{"compound": "a-HfO2 (6.7 OH/nm²)", "system": "(cyclopentadienyl)indium adsorbed, 1.19 nm² periodic slab model", "method": "transition-state theory on rev-vdW-DF2//r2SCAN+rVV10", "remark": "not checked against measurements; one patch of a glass that a learned potential made", "Arrhenius parameter Ea of molecular desorption at 250 °C [eV]": 0.60, "lg(k_des/s⁻¹), molecular desorption, T = 150 °C": 8.7, "lg(k_des/s⁻¹), molecular desorption, T = 250 °C": 10.1, "lg(k_des/s⁻¹), molecular desorption, T = 350 °C": 11.0, "lg(k_des/s⁻¹), molecular desorption, T = 450 °C": 11.6}